A substitutional K impurity in diamond (C) (charge state +1, 2 unpaired electrons) was studied in DFT-HSE06 (remark: from a small supercell, whose images affect the defect strongly; rough, as it relaxed to another structure than r2SCAN's; that move may be an artifact of one k-point), where its distance from K to C (the 4 nearest C) equals 2.00 Å and its stretching force constant between K and C (the 4 nearest C) equals 16.6 eV/Å².